Computed values

| crystal | symmetry | case | functional | result | experiment |
|---|---|---|---|---|---|
| Sn$_2$Si$_2$CGe$_3$ | Amm2 | P = 4 GPa | r²SCAN | computed band gap 0.00 eV | - |
| NbRu2Al | Fm-3m | -0.8% uniaxial strain along [001] | PBEsol | min. optical phonon freq. at Γ (imag. as negative) 203.4 cm^-1 | - |
| Ti$_6$BP$_2$ | P-62m | - | r²SCAN+rVV10 | E$_{form}$ -1.05 eV atom⁻¹ | - |
| zinc-blende aluminum arsenide | F-43m | under +1.2% shear between [001] and [110] | WC | computed band gap 1.28 eV | unstrained AlAs (zincblende, F-43m): band gap = 2.15 eV (300 K, indirect, excitonic gap, photoluminescence) |